At the r2SCAN+rVV10 level, the (112) face of niobium monoarsenide (NbAs) (I41md) shows a surface energy per unit area of 2.19 J m⁻².
According to r²SCAN, Cu3AsTe4(102) (I-42m) has a surface energy per unit area of 0.30 J m⁻².